compound; system; functional; remark; result
InGaZnO4 in a low-density amorphous state at 4.75 g/cm³; O atom (bonded to 1 In, 1 Ga and 1 Zn at 1.84 to 2.12 Å), pristine, quenched model 5; r2SCAN with semicore states; "such values missed their lab check; a learned potential made the glass"; ¹⁷O QCC (C_Q) 3.57 MHz
SiH2 adsorbed on α-cristobalite SiO2(101) with 2.4 –OSi(CH3)3 and 2.4 –OH per nm²; adsorbed as the whole molecule, 0.61 per square nanometre; r2SCAN+rVV10; "distant slab atoms move, so it may depend on the cell's size; one of several forms of this termination; at best metastable, as a reacted form is lower in r2SCAN+rVV10"; "Q_Bader(adsorbate), net 0.11 e; adsorption-induced vacuum level shift 0.23 eV"